rhombohedral NbSeTe [R3m, No. 160] by HSE06+D3(BJ) → computed band-gap energy 0.00 eV